DFT results

Q: What does rev-vdW-DF2 give for C2H4 adsorbed on Si-terminated IrSi(011) (axes b < a < c)?
A: The change in zero-point energy upon adsorption is 0.06 eV, the sum of net atomic Bader charges over the adsorbate is -0.71 e, the work function change upon adsorption at one adsorbate per 1.57 nm² is -0.16 eV and the highest unscaled harmonic adsorbate frequency ω_max is 3009 cm^-1.